{"formula": "clean AlN(10-10) surface", "case": "surface Al atom (bonded to 4 N, and to Ga of the adsorbate; 1.0 Å below the adsorbate-free surface's top heavy atom) beside reacted GaEt3 (split into C4H10Ga (on Al and N) and C2H5 (on Al)), 1.08 nm⁻² coverage", "xc": "r2SCAN ΔSCF on r2SCAN+rVV10 geometries", "remark": "its lab check passed, but had no case like this; its calibration, in a metal, may not carry over; other products may be lower", "BE(Al 2p3/2) relative to E_vac of the surface prior to adsorption (single-line experimental calibration) [eV]": 77.76}